DFT results

At the HSE06 level, the fluorine-nitrogen pair (FO–NO) in m-hafnium oxide (charge +1, spin 1/2, on the O site with 3 Hf at a mean 2.08 Å and the O site with 3 Hf at a mean 2.08 Å, about C1 symmetry, nucleus: O with 3 Hf at 2.04 to 2.14 Å, 2.87 Å from the atom with the most spin) (remark: this charge is never the stable one) shows a ¹⁷O principal hyperfine coupling constant (smallest in magnitude) of -2.61 MHz, a ¹⁷O HFC principal value A_ii (second largest in magnitude) of -2.89 MHz, a largest-magnitude principal value of the ¹⁷O hyperfine tensor of -16.7 MHz and an A_iso^core(¹⁷O) of 3.72 MHz.

According to HSE06, the fluorine-phosphorus pair (FO–PSi) in α-quartz silica (P3₂21, No. 154) (charge -1, spin 1/2, about C1 symmetry, nucleus: O with 2 Si at 1.60 to 1.67 Å, 3.69 Å from the atom with the most spin) (remark: this charge is never the stable one) has a ¹⁷O principal hyperfine coupling constant (smallest in magnitude) of -17.9 MHz, a ¹⁷O HFC principal value A_ii (second largest in magnitude) of -18.2 MHz, a largest-magnitude principal value of the ¹⁷O hyperfine tensor of -33.1 MHz and an A_iso^core(¹⁷O) of 3.58 MHz.